We ran HSE06 hybrid DFT on Ti incorporated on the Hf sublattice complexed with Mg incorporated on the Hf sublattice in monoclinic HfO₂ in No. 14 (total magnetic moment 0 μB for q = 0 and 1 μB for q = -1, metastable configuration at q = 0) (remark: may be a broken-symmetry spin state; one charge is never the lowest (negative U); from an extrapolated curve; such values missed their lab check) and found that its relaxation energy (charge 0, from the geometry of charge -1) is 1.06 eV and its Huang Rhys factor (charge 0, from the geometry of charge -1) is 36.